Simulation summary

formula  symmetry  theory  free-carrier plasma frequency [eV]  rms electron group velocity at EF [×10⁵ m/s]  resistivity–mean free path product (ρλ) [×10⁻¹⁶ Ω m²]  lowest plasma frequency ωp [eV]  ωp,max [eV]  ρλ along the most favorable axis [×10⁻¹⁶ Ω m²]
ScMgAl  P63/mmc  r²SCAN  3.90  4.02  14.8  3.68  4.32  11.9
IrCaGe₃  I4mm, no. 107  r²SCAN  4.19  6.43  18.9  3.78  4.89  13.5